{"compound": "V2Ni3", "space_group": "I4/mmm", "method": "PET-OMat-S (machine-learned potential)", "minimum optical phonon frequency ω_min at the Γ point (imaginary modes negative) [cm-1]": 125.0}
{"compound": "ZnBeGe₂As₄", "space_group": "I-4, tetragonal", "system": "[110] axis strained uniaxially by +0.5%", "method": "DFT-PBEsol", "minimum optical phonon frequency ω_min at the Γ point (imaginary modes negative) [cm-1]": 81.03}
{"compound": "gallium silicide Ga₄Si", "space_group": "I4/m, tetragonal", "method": "HISS", "minimum optical phonon frequency ω_min at the Γ point (imaginary modes negative) [cm-1]": 53.89}
{"compound": "intermetallic VFe₄", "space_group": "I4/mmm, tetragonal", "method": "DFT-PBEsol", "remark": "doubtful", "minimum optical phonon frequency ω_min at the Γ point (imaginary modes negative) [cm-1]": 159.0}